Simulation summary

β-PtO$_{2}$ [Pnnm, orthorhombic], (100) face, 11.2 Å thin film by r²SCAN+D3(BJ) -> work function 6.86 eV
PtAl$_{3}$ intermetallic [Pnma, orthorhombic], (100) face, 10.2 Å thin film by r²SCAN -> work function 4.28 eV
Ca4Mg [P-421c], (110) surface, 9.9 Å film by HSE06 -> work function 2.67 eV
Sc2ZnAl2 [P4/mbm], (100) surface, 6.5 Å film by PBEsol -> work function 3.50 eV
MoCr intermetallic [Fd$\bar{3}$m, cubic], (311) face, 5.4 Å thin film by WC -> work function 3.67 eV
SrRuSi$_{3}$ (strontium ruthenium silicide) [I4mm, tetragonal], (100) face, 4.2 Å thin film by r²SCAN -> work function 3.67 eV
In$_{4}$PAs$_{3}$ [R$\bar{3}$m, rhombohedral], (11$\bar{2}$0) face, 5.9 Å thin film by HSE06 -> work function 4.73 eV
Ba$_{2}$Pt intermetallic, (11-20) film, ~9 Å thick by PBEsol -> work function 2.35 eV
ScNb$_{2}$Si$_{2}$ (scandium niobium silicide) [P4/mbm, tetragonal], (100) face, 13.7 Å thin film by HISS -> work function 3.83 eV
Yb$_{3}$AuIn$_{3}$Ge$_{2}$ (ytterbium gold indium germanide) [P$\bar{6}$2m, hexagonal], (10$\bar{1}$0) face, 12.6 Å thin film by r²SCAN -> work function 3.25 eV
Hf$_{3}$ZnGa$_{3}$ intermetallic [C2/m, monoclinic], (001) face, 12.3 Å thin film by PBEsol -> work function 4.25 eV
Ta$_{3}$W$_{4}$ intermetallic [I4/mmm, tetragonal], (101) face, 9.5 Å thin film by HSE06 -> work function 4.05 eV